Crystal, Symmetry, System, Theory, Remark, Result, lab value
Nb4Al4Si4C11, R-3m, -, DFT (r2SCAN), -, calculated bandgap energy 0.0 eV, -
Mg13Ti3O14, Pm-3m, -, DFT (r2SCAN), -, bulk modulus 158 GPa, -
In2SbS2, P-3m1, -, r2SCAN+rVV10, -, net spin moment 0.0 μ_B/atom, -
NaTa(BO3)2 (0001) surface, R-3, -, band alignment in G0W0 (on r2SCAN's bands), -, G0W0 ionization potential of the most stable surface 7.38 eV; G0W0 electron affinity of the most stable surface 0.61 eV, -
NaCu4O5, I4/m, -, DFT (PBEsol), -, bulk modulus 131 GPa, -
LaO(NO3), Pcca, -, DFT (r2SCAN), -, average volume per atom 13 Å3/atom, -
Li3Ta8Os3Ir5Sn5Ge3 (100) surface, Pmm2, -, DFT (r2SCAN), may be polar, specific surface energy 2.3 J m⁻², -
Sc2Mg7 (10-11) surface, R3m, -, DFT (r2SCAN), -, specific surface energy 0.8 J m⁻², -
SrNi4O8, R-3m, face: (0 0 1), "r2SCAN+U, with faces that a learned potential relaxed and DFT didn't", -, "E_f (5 nm NP, from slabs relaxed by MLIP, not DFT) -1.154 eV/atom", -
LuPdIn, P-62m, -, DFT (r2SCAN), -, net spin moment 0.0 μ_B/atom, -
Hg3TeS2, Cc, -, r2SCAN+rVV10, -, shear modulus of elasticity 13 GPa; E-modulus 36 GPa, -
GeSiS3, P21, -, r2SCAN+rVV10, -, density 2.70 g/cm^3; cohesive energy per atom 4.14 eV/atom, -
CsIr4Al2Ge2, P4/mmm, -, DFT (r2SCAN), -, net spin moment 0.0 μ_B/atom, -
TiCuAg2, P4/nmm, -, DFT (r2SCAN), -, E_surf for the lowest-energy termination of the most easily formed face 1.01 J m⁻², -
Tm2Be2O5, P-1, -, "derived from the study of a defect (r2SCAN, against HSE06's band edges), and from the study of self-trapping (r2SCAN, with the carrier's self-interaction removed)", -, energy change on substituting a proton for a hole -1.33 eV, -
KBa2NbO4(O2), C2/c, -, DFT (r2SCAN), -, density 4.38 g/cm^3; cohesive energy per atom 5.43 eV/atom, -
TlTaF6, R-3, -, DFT (r2SCAN), -, shear modulus of elasticity 9 GPa; E-modulus 24 GPa, -
Sb2SiO5, C2/c, -, hybrid DFT (HSE06), -, calculated E_g^dir 4.61 eV, -
BaSi4O9, P321, -, DFT (r2SCAN), -, density 3.98 g/cm^3; E_hull (compound itself excluded from the hull) 30 meV per atom; cohesive energy per atom 6.39 eV/atom, -
MgAl2TeSeS2, R3m, Be substitutional on Al, "the study of a defect (r2SCAN+rVV10, against HSE06's band edges, with one trapped carrier's self-interaction removed)", -, "defect formation energy E_f (E_F at midgap, most favorable chemical potentials) 0.53 eV", -
Mg6SiO8, Fm-3m, -, DFT (r2SCAN), -, average volume per atom 10 Å3/atom, -
CsAl3Sb2Te2, I-4m2, -, r2SCAN+rVV10, -, net spin moment 0.0 μ_B/atom, -
warwickite MgScO(BO3), -, -, r2SCAN+rVV10, -, calculated bandgap energy 5.1 eV, -
Re3Ge7, Cmcm, -, DFT (r2SCAN), -, net spin moment 0.0 μ_B/atom, -
Li3CuO3, P42/mnm, -, r2SCAN+rVV10, -, net spin moment 0.0 μ_B/atom, -
Ba12TiO8(O2)6, P-4, -, G0W0 from r2SCAN, -, calculated E_g (G0W0) 3.70 eV, -
GdGe39AsSe32S7, P1, -, DFT (r2SCAN), -, average volume per atom 25 Å3/atom, -
Ta6CN2, P312, (11-22) surface, DFT (PBEsol), -, vacuum work function 3.9 eV, -
Na2ZnH2Te, Pmmn, "neutral vacant Zn site, Zn-rich growth conditions", r2SCAN+rVV10, -, E_f 0.8 eV, -
MoO3, P212121, -, DFT (r2SCAN), -, ΔH_f -2.1 eV/atom, "MoO3 (orthorhombic MoO3 type, Pnma): formation enthalpy -180.3 kcal/mol, or -1.955 eV/atom (298 K)"
Ca2Al2SiO7, P212121, -, hybrid DFT (HSE06), -, calculated E_g^dir 6.06 eV, -
LaNiC2 (211) surface, Amm2, NM calculation, DFT (r2SCAN), -, specific surface energy 1.4 J m⁻², -